{"compound": "cubic Nb3Sn", "system": "neutral nitrogen interstitial, Sn-rich environment, 32 atoms per supercell", "method": "r2SCAN", "remark": "doubtful: it includes the strain energy of another functional's geometry", "formation enthalpy [eV]": -0.8}
{"compound": "ordered Mg0.5Cd0.5S", "space_group": "P3m1, #156", "system": "neutral cadmium-site vacancy, 36-atom supercell, referenced to the pure elements", "method": "PBEsol", "formation enthalpy [eV]": 4.4}
{"compound": "Al2CCaGe", "space_group": "P3m1, #156", "system": "neutral germanium-site vacancy, 30-atom supercell, referenced to the pure elements", "method": "LDA", "remark": "doubtful: it includes the strain energy of another functional's geometry", "formation enthalpy [eV]": 1.6}
{"compound": "Mo2NbS8W", "space_group": "P3m1, #156", "system": "neutral molybdenum-site vacancy (site 1 of 2), 36-atom supercell, referenced to the pure elements", "method": "PBE+D3(BJ)", "formation enthalpy [eV]": 6.9}
{"compound": "ordered Sn0.5Si0.5C", "space_group": "P6_3mc, #186", "system": "neutral silicon-site vacancy, 32-atom supercell, referenced to the pure elements", "method": "PBE", "remark": "doubtful: the cell, or its vacuum, may be too small for this result", "formation enthalpy [eV]": 5.4}
{"compound": "ZrTiNO", "space_group": "R3m", "system": "neutral Zr vacancy, 28-atom cell, from the pure elements", "method": "r2SCAN", "formation enthalpy [eV]": 0.4}
{"compound": "InAlN2", "space_group": "P3m1", "system": "neutral Al-on-In antisite, 36-atom cell, from the pure elements", "method": "r2SCAN", "formation enthalpy [eV]": -3.4}
{"compound": "RuAl", "space_group": "R-3m", "system": "neutral Al vacancy, under -1.5% of biaxial strain in the (111) plane, 32-atom cell, Ru-rich", "method": "PBEsol", "formation enthalpy [eV]": 3.1}